Simulation summary

Q: What does r2SCAN+rVV10 give for Co1 Nb1 Te5 (Cmcm) (remark: metallic, and in good metals electrons carry most of the heat)?
A: The bulk modulus divided by modulus of rigidity is 1.99, the longitudinal acoustic velocity is 3.12 km s⁻¹, the transverse sound velocity is 1.71 km s⁻¹, the average speed of sound is 1.91 km s⁻¹, the Debye temperature θ_D is 192 K and the glass limit of κ_lat is 0.42 W/m-K.

Task: estimate the r2SCAN meta-GGA result for Ag1 Al4 Pt3 Y2 (P-4m2).
Answer: V/N 18.6 Å³ per atom

Task: estimate the r2SCAN+rVV10 result for Br1 I2 K3 (Immm).
Answer: shortest K–Br bond length 3.30 angstrom and shortest K–I bond length 3.44 angstrom

Task: estimate the r2SCAN meta-GGA result for B4 Sc1 Ti1 (P6/mmm).
Answer: interband ε_2 at 0.5 eV 23, interband ε_2 at 0.75 eV 9.4, interband ε_2 at 1 eV 5.3, interband ε_2 at 1.25 eV 6.8, interband ε_2 at 1.5 eV 11 and interband ε_2 at 2 eV 15

Q: What does r2SCAN meta-GGA give for Sc4Pt2ZnGa (R-3m)?
A: The mean Bader charge on scandium atoms is 1.59 e, the mean Bader charge on platinum atoms is -2.29 e, the mean Bader charge on zinc atoms is -0.78 e and the mean Bader charge on gallium atoms is -0.99 e.

Q: What does r2SCAN meta-GGA give for As1 Au1 La1 (P6₃/mmc)?
A: The interband ε_2 at 0.5 eV is 17, the interband ε_2 at 0.75 eV is 14, the interband ε_2 at 1 eV is 16, the interband ε_2 at 1.25 eV is 20, the interband ε_2 at 1.5 eV is 24 and the interband ε_2 at 2 eV is 13.

Task: estimate the r2SCAN+rVV10 result for C7H6O5 (P21/c).
Answer: V/N 8.7 Å³ per atom

Task: estimate the r2SCAN+U result for Co3 F1 O5 (P2/m).
Answer: shear modulus μ 116 GPa, E-modulus 291 GPa, Poisson's ratio (μ) 0.26, volumetric mass density 5.81 g/cc, bulk modulus 194 GPa and Ranganathan–Ostoja-Starzewski anisotropy index 1.0

Task: estimate the r2SCAN meta-GGA result for Zr3Co8Pt (R3m).
Answer: smallest cobalt–cobalt separation d_min 2.38 angstrom, shortest Zr–Co bond length 2.73 angstrom and shortest Co–Pt bond length 2.78 angstrom

Q: What does r2SCAN meta-GGA give for Pt2Ag2Au5 (P-1) (remark: metallic, and in good metals electrons carry most of the heat)?
A: The bulk modulus divided by modulus of rigidity is 4.80, the longitudinal acoustic velocity is 3.47 km s⁻¹, the transverse sound velocity is 1.40 km s⁻¹, the average speed of sound is 1.59 km s⁻¹, the Debye temperature θ_D is 184 K and the glass limit of κ_lat is 0.53 W/m-K.

Task: estimate the r2SCAN+rVV10 result for I6 In2 Na1 Pu1 (R3).
Answer: Pu magnetic moment 4.92 μ_B

Q: What does r2SCAN+U give for Fe3V(PO4)4 (Pm)?
A: The effective mass of electrons is 6.70 mₑ.